GGA-PBEsol predicts that Ir(111) with one in four surface atoms substituted by Ti (remark: the added element's arrangement is assumed) has a work function Φ of 5.3 eV.
LC-ωPBE-D3(BJ)/SMD//B3LYP-D4 gives H2PO4⁻-promoted hydrolytic scission of the Si–N bond of the Si3N4 model cluster Si(NH2)2F-NHSiH3 in water (explicit solvation by 3 further H2O, 1 mol dm⁻³ etchant, by an associative mechanism) (remark: this method missed its lab check) a ΔG(INT4) vs. separated reactants (adduct, 25 °C) of -39.1 kJ/mol, a Gibbs energy of the fifth transition state relative to the separated reactants (Si-O forms, 25 °C) of -11.2 kJ/mol, a ΔG for forming the fifth intermediate, an adduct, from the separate reactants at 25 °C of -25.6 kJ/mol, a ΔG(isolated reactants → adduct IM6) at 25 °C of -50.1 kJ/mol, a Gibbs energy of the seventh transition state relative to the separated reactants (H transfer, 25 °C) of -43.2 kJ/mol and a relative Gibbs energy of adduct IM7 at 25 °C (separated reactants = 0) of -62.5 kJ/mol.
CCSD(T)//PBE0-D3(BJ) predicts that the gas-phase reaction HfF(OH)3 → Hf(OH)3 + F (remark: not checked against measurements) has a bond dissociation enthalpy at 298 K of 669.3 kJ/mol.
optB86b-vdW on r²SCAN geometries predicts that Mo on Ti's site in TiTaN2 (I41/amd) (an ordered alloy) (remark: not checked against measurements) has a solution energy of Mo relative to bulk Mo and bulk Ti of 3.30 eV.
r²SCAN gives interstitial hydrogen in amorphous gallium zinc oxide (Ga:Zn = 1:1) (q = +1, hydroxyl site: O coordinated by Ga (1.89 Å), Ga (1.92 Å), next O 1.96 Å away from H) (remark: a learned potential made the glass; this method's wavenumbers just missed their lab check) a harmonic wavenumber of the O–H stretching mode of 3415 1/cm, a d(O–H) of 0.982 Å and a net atomic charge of H from Bader analysis of 0.62 e.
LDA on r²SCAN+rVV10 geometries gives a free-standing (111) slab of polar orthorhombic (Pca21) Hf0.5Zr0.5O2 with 5 cation layers (polarized along c, alternating planes of hafnium and zirconium, 1 oxygen per 45 Å² of each face exchanged for 2 fluorine apiece) (remark: not checked against measurements) a relative energy of the parent bulk polymorph, referenced to bulk monoclinic P21/c of 43.3 meV per cation and a vacuum level difference between the polar faces (positive minus negative) of -1.36 eV.
ωB97M-V//r²SCAN+rVV10 gives H2 adsorbed on methylated amorphous SiO2 (a model of SiOCH), with 2.8 Si-CH3 and 1.4 OH per nm², carrying the product of O-H* + RuCpEt(CO)2 → O-RuEt(CO)2* + CpH (cell footprint 1.45 nm²) (remark: not checked against measurements; one patch of a glass that a learned potential made; the adsorbed molecule has a nearly broken bond; the slab may have a lower form) an energy change on adsorption of the intact molecule (negative if bound) of -0.33 eV.
binary-encounter-Bethe (BEB) theory on Hartree-Fock orbitals with an ωB97M-V threshold gives gaseous HfCl3(OH) (name: trichloro(hydroxo)hafnium) (remark: not checked against measurements; Hartree-Fock's electronic state may differ from DFT's) an electron-impact ionisation rate coefficient for Maxwellian electrons at kT = 2 eV of 1.6e-16 m³/s, an electron-impact ionisation rate coefficient for Maxwellian electrons at kT = 3 eV of 1.9e-15 m³/s, an electron-impact ionisation rate coefficient for Maxwellian electrons at kT = 5 eV of 1.5e-14 m³/s and an electron-impact ionisation rate coefficient for Maxwellian electrons at kT = 10 eV of 9.1e-14 m³/s.
PBEsol on HSE06 geometries predicts that a native C interstitial in 4H-SiC (4H polytype, charge 0, spin 1, about Cs symmetry, nucleus: Si with 4 C at 1.78 to 1.89 Å, 2.64 Å from the atom with the most spin) (remark: the isotropic part lacks core polarization) has an isotropic hyperfine interaction with the ²⁹Si nucleus of -55.9 MHz and a b(²⁹Si) (A∥ = a + 2b) of -4.84 MHz.
PBEsol ΔSCF on r²SCAN+rVV10 geometries gives a C atom (bonded to 3 H and Al) of intact adsorbed AlMe3 on HfO2(-111) (monoclinic, hydroxylated, 2.3 terminal OH nm⁻² + 2.3 bridging OH nm⁻²) (surface concentration Γ = 0.76 nm⁻²) (remark: not checked against measurements) a C 1s BE shift from the vapor-phase AlMe3 value for C with bonds to 3 H and Al of -1.71 eV.
r²SCAN+rVV10 with PBEsol's Born charges and ε∞ predicts that a (001) superlattice of perovskite SrTiO3 and LaAlO3 (3 and 1 cation planes in turn, stress-free, space group P4bm, pseudocubic axes a ≤ b, single domain at 0 K and fixed strain) (remark: this method missed its lab check; omits the quantum motion that keeps real SrTiO3 non-polar) has an average static dielectric constant of 101, an out-of-plane static dielectric constant of 38.9, a static ε_r (E ∥ a) of 133, a static permittivity in the b direction of 133 and a static permittivity ε_c of 38.9.
PBEsol on rescaled r²SCAN geometries (VASP) predicts that Sn on As's site at the intrinsic stacking fault on (111) in InAs (F-43m) (charge -1, relative to its site in the bulk on the polar fault's lower-energy side) (remark: not checked against measurements; uncertain by about 0.005 eV from the potential step across the fault) has a site energy at 0.4 Å from the fault center toward the anion face (hexagonal stacking) of 0.019 eV, an E_site at d = 3.1 Å from the fault center (cation-face side, hexagonal layer) of 0.028 eV and an E_site (cubic stacking, 4.0 Å from the fault midplane toward the anion face) of 0.008 eV.